Computed values

With PBEsol, we obtain for Hg-site Ga (GaHg) (site 3 of 3) in Zn2Hg3Cd2Te7 (space group P1) (1 in 6) (remark: doubtful) a ΔE_sub of 0.26 eV.
Calculations on Al-site Sn (SnAl) in AlFe2Ta (space group P4/mmm) (1 in 8) with PBEsol yield a ΔE_sub of 1.38 eV.
Calculations on Al-site Ga (GaAl) (next to 3 Ag and 9 Al) in AlAg (space group R-3m) (1 in 16) with SevenNet-0 (machine-learned potential) yield a ΔE_sub of 0.06 eV.
Calculations on Zn substituting for Al (next to 4 Co and 4 Ni) in CoNi3Al2 (space group P4mm) (1 in 8) with MACE-MPA-0 (machine-learned potential) yield a ΔE_sub of 1.07 eV.
With HSE06, we obtain for Zn substituting for Ge in Y5Ge3C (space group P63/mcm) (1 in 12) (remark: doubtful: it includes the strain energy of another functional's geometry) a ΔE_sub of 1.07 eV.
With r2SCAN+rVV10, we obtain for Pt-site Au (AuPt) in PtTi2ZrSi4 (space group Pm) (1 in 4) (remark: doubtful: it includes the strain energy of another functional's geometry) a ΔE_sub of 1.25 eV.
Calculations on P substituting for O in La2C2N4O (space group C2/c) (1 in 6) with r2SCAN+D3(BJ)-ATM (remark: doubtful: it includes the strain energy of another functional's geometry) yield a ΔE_sub of 7.41 eV.
Calculations on Se-site As (AsSe) (site 3 of 4) in Ga8Te3Se4S (space group P1) (1 in 8) with HSE06+D3(BJ) (remark: doubtful: the cell isn't fully relaxed) yield a ΔE_sub of 1.70 eV.
With LDA, we obtain for Ga substituting for Cd (next to 1 S, 2 Se and 1 Te) in Cd5SSeTe3 (space group P1) (1 in 15) (remark: doubtful: it includes the strain energy of another functional's geometry) a ΔE_sub of 0.82 eV.
Calculations on Sn-site Ga (GaSn) in SnH2F2 (space group P21) (1 in 6) with rVV10 yield a ΔE_sub of 1.21 eV.
Calculations on Ca-site Hf (HfCa) in In3AgAu2YCa2 (space group Cm) (1 in 6) with PBEsol yield a ΔE_sub of 0.75 eV.
With PET-OMAD-S (machine-learned potential), we obtain for Zn-site Li (LiZn) (site 1 of 4) in Zn4Cd4S7Te (space group Pm) (1 in 8) a ΔE_sub of -0.38 eV.
With HSE06, we obtain for Pt-site Ga (GaPt) (next to 4 Al and 8 Pt) in AlPt6Sc (space group P4/mmm) (1 in 24) a ΔE_sub of -1.34 eV.
Calculations on Al-site Si (SiAl) (5-fold site) in Al8Ag3Y3 (space group C2/m) (1 in 16) with PBEsol yield a ΔE_sub of 0.04 eV.
Calculations on Ti-site Zr (ZrTi) in TiS3 (titanium trisulphide) (space group P21/m) (1 in 8) with PET-MAD-S 1.6+D3(BJ) (machine-learned potential) yield a ΔE_sub of -0.99 eV.
With LDA, we obtain for vanadium-site Ti (Ti_V) in VCu3S4 (space group I-42m) (1 in 4) (remark: doubtful: it includes the strain energy of another functional's geometry) a ΔE_sub of -0.92 eV.
Calculations on Ge substituting for Si in HfNi2Si2 (space group I4/mmm) (1 in 18) with rev-vdW-DF2 (remark: doubtful: it includes the strain energy of another functional's geometry) yield a ΔE_sub of 0.87 eV.
Calculations on Al substituting for B (3-fold site) in Nb3B4 (space group C2/m) (1 in 20) with PBEsol yield a ΔE_sub of 3.51 eV.
With optB88-vdW, we obtain for Al-site Ge (GeAl) in AlAg3La (space group I4mm) (1 in 5) (remark: doubtful: it includes the strain energy of another functional's geometry) a ΔE_sub of -0.12 eV.
With PBEsol, we obtain for As-site Si (SiAs) in ZnCa2NAs (space group P4/mmm) (1 in 6) a ΔE_sub of 1.87 eV.
Calculations on Cu-site Zn (ZnCu) in Ga2Cu2Ag (space group P4/mbm) (1 in 12) with PET-OMAD-S (machine-learned potential) yield a ΔE_sub of 0.38 eV.
Calculations on In-site Pb (PbIn) (next to 6 Cu and 6 In) in InCu (space group C2/m) (1 in 15) with SCAN+rVV10 (remark: doubtful: it includes the strain energy of another functional's geometry) yield a ΔE_sub of 0.92 eV.
With PET-OMat-S (machine-learned potential), we obtain for vanadium-site Nb (Nb_V) (site 2 of 3) in PdV5 (space group C2/m) (1 in 20) a ΔE_sub of 0.31 eV.
Calculations on Nb-site Sn (SnNb) in Co6NbTi (space group P-6m2) (1 in 6) with HSE06 yield a ΔE_sub of 1.77 eV.
With PBEsol, we obtain for Al substituting for Ni in NiF2 (space group Cmmm) (1 in 8) (remark: doubtful: it relaxed to a cell whose proportions differ from the given one's by over 8%) a ΔE_sub of -5.29 eV.
Calculations on Ni-site Co (CoNi) in InNi4Zr (space group F-43m) (1 in 16) with SOGGA yield a ΔE_sub of 0.29 eV.
With r2SCAN+D3(BJ), we obtain for S-site I (IS) in LuSBr (space group Pmmn) (1 in 8) a ΔE_sub of 2.66 eV.
With BEEF-vdW, we obtain for As substituting for Cd in Ag2CdSiS4 (space group Pmn21) (1 in 4) (remark: doubtful: it includes the strain energy of another functional's geometry) a ΔE_sub of 2.34 eV.
With HSE06, we obtain for Sr-site Ca (CaSr) in PtSr2NSb (space group P4/mmm) (1 in 12) a ΔE_sub of 0.05 eV.
With r2SCAN, we obtain for Hf substituting for Nb in NbRh (space group P4/mmm) (1 in 16) (remark: doubtful) a ΔE_sub of -0.69 eV.
Calculations on Hf-site Zr (ZrHf) in HfAsP (space group P4/nmm) (1 in 8) with SCAN+rVV10 (remark: doubtful: it includes the strain energy of another functional's geometry) yield a ΔE_sub of -0.36 eV.
Calculations on Pb substituting for In in In2GaP2Sb (space group I-4m2) (1 in 10) with r2SCAN yield a ΔE_sub of 1.46 eV.